Calculated properties

Calculations on trigonal SrSnSO6 [No. 149] with PBEsol yield a me* of 0.43 m_0.
With r2SCAN, we obtain for orthorhombic TaRuAl [No. 74] a density of 11.26 g/cm³, a ⟨dNN⟩ of 2.635 Å, a cell parameter a of 5.073 Å, a b lattice parameter of 5.161 Å, a cell parameter along the c axis of 6.959 Å and an average nearest-neighbor distance at the 6-coordinate Ru site of 2.534 Å.
Calculations on orthorhombic In5P2As2Sb [No. 44] with r²SCAN0+SOC yield a calculated VBM–CBM gap of 1.09 eV.
With PET-OMAD-S (machine-learned potential), we obtain for orthorhombic CaMg2S3 [No. 71] an incompressibility of 68 GPa.